DFT results

[RPBE] single Pt adatom at a close-packed step on the Ni(100) surface (remark: the same calculation in r2SCAN+rVV10 missed its lab check on barriers; the search for paths was incomplete; a saddle lies slightly off the traced path): terrace hopping barrier, upper terrace = 0.923 eV, Ea for step descent by hopping (initial state at the upper step edge) = 1.174 eV, ES barrier for descent by hopping, E_saddle(step) − E_saddle(terrace) = 0.216 eV, activation energy for step descent via the exchange mechanism, starting at the upper edge = 0.855 eV, saddle-point energy for step descent by exchange relative to the terrace-diffusion saddle point = -0.103 eV
[r²SCAN+rVV10] a single Ni adatom at a B step (with a triangular microfacet) of Pt(111) (remark: this method missed its lab check on barriers; the slab's magnetism may be an artefact): terrace hopping barrier, upper terrace = 0.285 eV, hopping activation energy along the base of the step = 0.343 eV, Ea for step descent by hopping (initial state at the upper step edge) = 0.623 eV, ES barrier for descent by hopping, E_saddle(step) − E_saddle(terrace) = 0.431 eV, activation energy for step descent via the exchange mechanism, starting at the upper edge = 0.592 eV, saddle-point energy for step descent by exchange relative to the terrace-diffusion saddle point = 0.400 eV
[RPBE] a single Ag adatom at an A step (with a square microfacet) of Ir(111) (remark: the same calculation in r2SCAN+rVV10 missed its lab check on barriers): terrace hopping barrier, upper terrace = 0.089 eV, hopping activation energy along the base of the step = 0.301 eV, Ea for step descent by hopping (initial state at the upper step edge) = 0.076 eV, ES barrier for descent by hopping, E_saddle(step) − E_saddle(terrace) = -0.026 eV
[RPBE] a single Cu adatom at a B step (with a triangular microfacet) of Pd(111) (remark: the same calculation in r2SCAN+rVV10 missed its lab check on barriers; the slab's magnetism may be an artefact): terrace hopping barrier, upper terrace = 0.102 eV, hopping activation energy along the base of the step = 0.302 eV, Ea for step descent by hopping (initial state at the upper step edge) = 0.484 eV, ES barrier for descent by hopping, E_saddle(step) − E_saddle(terrace) = 0.408 eV, activation energy for step descent via the exchange mechanism, starting at the upper edge = 0.302 eV, saddle-point energy for step descent by exchange relative to the terrace-diffusion saddle point = 0.226 eV
[r²SCAN+rVV10] a single Zn adatom at a close-packed step of Ag(100) (remark: this method missed its lab check on barriers): terrace hopping barrier, upper terrace = 0.403 eV, hopping activation energy along the base of the step = 0.329 eV, ES barrier for descent by hopping, E_saddle(step) − E_saddle(terrace) = 0.149 eV, activation energy for step descent via the exchange mechanism, starting at the upper edge = 0.390 eV, saddle-point energy for step descent by exchange relative to the terrace-diffusion saddle point = 0.074 eV
[RPBE] single hafnium adatom at the B-type step edge, with its triangular microfacet, on copper (111) (remark: the same calculation in r2SCAN+rVV10 missed its lab check on barriers; the adatom is metastable, as it's lower once it enters or rearranges the surface): terrace hopping barrier, upper terrace = 0.055 eV, hopping activation energy along the base of the step = 0.197 eV, Ea for step descent by hopping (initial state at the upper step edge) = 1.026 eV, ES barrier for descent by hopping, E_saddle(step) − E_saddle(terrace) = 0.970 eV, activation energy for step descent via the exchange mechanism, starting at the upper edge = 0.046 eV, saddle-point energy for step descent by exchange relative to the terrace-diffusion saddle point = -0.009 eV
[r²SCAN+rVV10] single W adatom at a close-packed step on the Rh(100) surface (remark: this method missed its lab check on barriers; the adatom is metastable, as it's lower once it enters or rearranges the surface; the program warned about an electronic state; the slab's magnetism may be an artefact): terrace hopping barrier, upper terrace = 1.697 eV, hopping activation energy along the base of the step = 1.060 eV, Ea for step descent by hopping (initial state at the upper step edge) = 2.154 eV, ES barrier for descent by hopping, E_saddle(step) − E_saddle(terrace) = 0.851 eV, activation energy for step descent via the exchange mechanism, starting at the upper edge = 0.376 eV, saddle-point energy for step descent by exchange relative to the terrace-diffusion saddle point = -0.927 eV
[DFT (PBEsol)] isolated zirconium adatom at a B step on Zr(0001) (remark: the same calculation in r2SCAN+rVV10 missed its lab check on barriers): terrace hopping barrier, upper terrace = 0.014 eV, hopping activation energy along the base of the step = 0.291 eV, Ea for step descent by hopping (initial state at the upper step edge) = 1.268 eV, ES barrier for descent by hopping, E_saddle(step) − E_saddle(terrace) = 1.141 eV, activation energy for step descent via the exchange mechanism, starting at the upper edge = 0.187 eV, saddle-point energy for step descent by exchange relative to the terrace-diffusion saddle point = 0.061 eV
[r²SCAN+rVV10] single manganese adatom at the B-type step edge, with its triangular microfacet, on osmium (0001) (remark: this method missed its lab check on barriers): terrace hopping barrier, upper terrace = 0.206 eV, hopping activation energy along the base of the step = 0.264 eV, Ea for step descent by hopping (initial state at the upper step edge) = 0.562 eV, ES barrier for descent by hopping, E_saddle(step) − E_saddle(terrace) = 0.483 eV